Simulation summary

Re on Ga's site in beta-Ga2O3 (space group C2/m) (charge +1, spin 3/2, on the Ga site with 6 O at a mean 2.00 Å, about Cs symmetry) was studied in HSE06 hybrid DFT, where its sum of Ga atomic spin populations equals 0.07 electrons, its sum of O atomic spin populations equals 0.61 electrons and its sum of Re atomic spin populations equals 2.31 electrons.